Calculated properties

r2SCAN+rVV10 gives a single Pt atom adsorbed on Cu(110) at a biaxial strain of −3% a distance to the closest Cu atom at the transition state for the easiest surface hop of 2.38 Å, a height above the topmost atom of the clean surface at the saddle point of the lowest-barrier hop of 1.16 Å, a Bader charge at the transition state of the lowest-barrier hop of -0.59 e and an abs(m_s) of the adatom from Hirshfeld partitioning, saddle point of the lowest-barrier hop of 0.00 μ_B.